DFT results

Task: estimate the RPBE//rev-vdW-DF2 result for AlClI2_ad → AlI2_ad + Cl_ad on Al-terminated γ-TiAl (110).
Answer: activation barrier relative to the adsorbed reactant 0.15 eV and apparent activation energy relative to the gas-phase reactant -1.15 eV

Task: estimate the r2SCAN-D4//PBE0-D3(BJ) result for the gas-phase reaction AlH → Al + H (remark: not checked against measurements).
Answer: bond dissociation energy at 298 K (as an enthalpy) 286.2 kJ/mol

Task: estimate the DFT-r2SCAN result for GaAs (F-43m) with N on 1.56% of the As sites (3.4×10²⁰ cm⁻³) (periodic array of neutral dopants, at the undoped r2SCAN lattice).
Answer: mean lattice strain Δa/a on cell relaxation -0.325 % and fractional lattice constant change divided by dopant number density -9.47 Å^3

Task: estimate the BEEF-vdW + harmonic transition-state theory on rescaled rev-vdW-DF2 geometries and vibrations result for out-diffusion of O at the tetragonal WSi2(112) surface with Si termination (subsurface (up to 2.15 Å deep) → surface, most stable site of each, for the weakest-bound O at 9.7 atoms/nm² (8/cell), others still adsorbed) (remark: not checked against measurements; the layer reconstructs the surface, and other reconstructions may be lower; metastable, as a structure with another adatom moved lies lower).
Answer: log10 k (k in s⁻¹) at 200 °C 11.4, log10 k (k in s⁻¹) at 300 °C 11.7 and log10 k (k in s⁻¹) at 400 °C 11.9

Q: What does DFT-r2SCAN give for substitutional Ni on the Si site (Ni_Si) in Mo3Si (space group Pm-3n) (remark: not checked against measurements)?
A: The relative formation energy of Ni (most stable site = 0) under extreme Mo-rich conditions, at which a native defect forms at no energy cost is 0.00 eV, the relative formation energy of Ni (most stable site = 0) under extreme Si-rich conditions, at which a native defect forms at no energy cost is 1.32 eV and the ΔEf relative to the most stable Ni site (midpoint chemical potentials) is 0.00 eV.

Task: estimate the ωB97M-V//r2SCAN+rVV10 result for Ta(NMe2)5 adsorbed on dried amorphous SiO2, with strained, exposed Si and 1.4 free OH per nm² (coverage 0.69 per nm², reacted: split into TaC8H24N4 (on O) and C2H6N (on Si), 1 Ta-N bond opened) (remark: the same calculation in r2SCAN+rVV10 missed its lab check; one small patch, and a learned potential made the glass; the surface is metastable, as it has a lower form; other products may be lower).
Answer: energy of reactive adsorption from the gas phase, negative for exothermic adsorption -4.04 eV

Q: What does HSE06 on r2SCAN geometries give for an In atom (bonded to 5 O at 2.06 to 2.25 Å) in InGaZnO4 (amorphous, low density, 5.53 g/cm³) (defect-free quenched configuration #7) (remark: such values missed their lab check, which had only other elements; a learned potential made the glass)?
A: The nuclear quadrupole interaction constant C_Q(¹¹⁵In) is 147 MHz.

Task: estimate the PBE0-D3(BJ)//ωB97X-D3(BJ) result for dissociative electron ionisation of isolated Ti(NH2)2 (products: Ti(NH2), NH2⁺, 2 e⁻) (remark: not checked against measurements).
Answer: thermochemical onset at 0 K 15.02 eV